Simulation summary

BaFe2AsN2 (P21/m, monoclinic) by DFT-r2SCAN => DOS at EF 0.35 per eV per atom
HfTi3Ru2 (P4/mmm) by DFT-r2SCAN => DOS at EF 0.65 per eV per atom
Ni4RhCu7 (P-1, triclinic) by DFT-r2SCAN => DOS at EF 0.69 per eV per atom
MgZr5Zn4 (P4/mmm, tetragonal) by DFT-r2SCAN => DOS at EF 0.24 per eV per atom
Ba3Pd3Au2 (Cmcm, orthorhombic) by DFT-r2SCAN => DOS at EF 0.43 per eV per atom
PdCu3Au7 (P3m1, trigonal) by DFT-r2SCAN => DOS at EF 0.31 per eV per atom
HfZr2InC (P4/mmm, tetragonal) by DFT-r2SCAN => DOS at EF 0.46 per eV per atom
Ag5SeO6 (C2/m, monoclinic) by DFT-r2SCAN => DOS at EF 0.26 per eV per atom